Computed values

We ran HSE06 on Al on B's site next to B on N's site in h-BN in P63/mmc (at the measured lattice, charge +3, spin 1/2, about Cs symmetry, nucleus: B with 3 N at 1.42 to 1.51 Å, 2.55 Å from the atom with the most spin, mean of 2 alike) (remark: in a test radical the isotropic part was over 25% off the all-electron value) and found that its principal ¹¹B hyperfine value (smallest in size) is 15.6 MHz, its principal ¹¹B hyperfine value (middle in size) is 16.1 MHz, its principal ¹¹B hyperfine value (largest in size) is 21.3 MHz and its core-polarization part of the isotropic ¹¹B hyperfine coupling is -1.30 MHz. When an O atom (bonded to 1 Si at 1.60 Å and 1 In at 2.08 Å with an angle of 135°; 2.4 Å from the defect's centre; 0.7 Å into the amorphous SiO2 from the interface) at interstitial H (charge +1; 0.6 Å into the amorphous InGaZnO4 from the interface) in a stack of a-SiO2/a-InGaZnO4 stack (model 2) is calculated with HSE06 (remark: one small model of the interface; atoms move off their sites), the intrinsic-atomic-orbital (IAO) charge of O (ground state) is -0.91 e. We ran HSE06 on the (Mg_Si + P_Si) complex in alpha-quartz SiO2 (net spin 1 μB at charge -2 and 0 μB at charge -3) (remark: one charge is never the lowest (negative U); the pair isn't bound at some charges; an unsure charge correction) and found that its mass-weighted displacement ΔQ between the charge states (-2/-3) is 6.36 amu^½ Å and its largest displacement of an atom between the charge states (-2/-3) is 1.12 Å. We ran r²SCAN on r²SCAN+rVV10 geometries on a Ru atom (in a molecule with no bond to the surface; bonded to 10 C) of intact adsorbed RuCp2 on amorphous Al2O3 surface with OH at an areal density of 7.2 nm⁻² (coverage 0.90 per nm²) (remark: one small patch, and a learned potential made the glass; the surface is metastable, as it has a lower form) and found that its Bader charge of Ru (ground state) is 0.60 e, its Bader charge of Ru (with the core hole, counting its charge) is 0.39 e and its adsorbate's gain of Bader electrons with the core hole (which overstates the charge transfer) is 0.06.